DFT results

| Compound | Space group | Functional | Voigt–Reuss–Hill shear modulus [GPa] | VRH Young's modulus [GPa] | Elastic constant C11 [GPa] | Elastic constant C12 [GPa] | Elastic constant C13 [GPa] | Elastic constant C33 [GPa] |
|---|---|---|---|---|---|---|---|---|
| V4W3 intermetallic | I4/mmm | PET-OMat-S (machine-learned potential) | 53.49 | 148.4 | 330.2 | 163.9 | 165.3 | 331.0 |